First-principles data

LaAgSbF (P4/nmm), -3% uniaxial strain along [001], other dimensions held / HSEsol (remark: doubtful: the gap is so narrow that the bands may be crossed or inverted) / calculated band gap: 0.05 eV
CuTaVO<sub>6</sub> (P1) / PBEsol+DMFT (remark: not the ground state) / calculated band gap: 1.91 eV
SrZn7O8 (P3m1) / vdW-DF-cx / calculated band gap: 1.13 eV
Sr2Cu2Al (R-3m), -2.4% biaxial strain in the (0001) plane / HSEsol / calculated band gap: 0.00 eV
Zr<sub>3</sub>NO (R-3) / HSE06 / calculated band gap: 0.00 eV
Ba4Zr3S10 (I4/mmm), +3% uniaxial strain along [110], other dimensions held / HSE06 / calculated band gap: 1.20 eV
Ti<sub>8</sub>Co<sub>3</sub>Cu<sub>5</sub> (P4mm) / HSE06 / calculated band gap: 0.00 eV
Ni4In (Imma) / r2SCAN+rVV10 / calculated band gap: 0.00 eV